Simulation summary

Formula & Case & Theory & Remark & d(In–F) of the new bond in the product [Å] \\
\hline
bare amorphous InGaZnO4 & etch step *In + *OH + HF(g) → *In-F + H2O(g) (HF turning OH into H2O, with its F going to In; once the site has reacted with 1 HF), 1.16 nm² cell & r²SCAN+rVV10 & one patch of a glass that a learned potential made & 2.14 \\